DFT results

With PBEsol, we obtain for the (110) USeTe surface (Pnma, No. 62) (thickness t = 3.7 Å) a surface energy of 0.59 J/m2.
Calculations on the (10-10) surface of HfPtGe (P-62m) (17.4 Å film) with r2SCAN-L (remark: doubtful: it includes the strain energy of another functional's geometry) yield a surface energy of 2.01 J/m2.
With SevenNet-l3i5 (machine-learned potential), we obtain for the (112̄0) Pb₂CdSn₂S₅ surface (R3̄m, No. 166) (thickness t = 6.1 Å) a surface energy of 0.32 J/m2.
With HSE06, we obtain for the (100) ZrMoSi surface (Pnma, No. 62) (thickness t = 6.9 Å) (remark: doubtful: it includes the strain energy of another functional's geometry) a surface energy of 3.13 J/m2.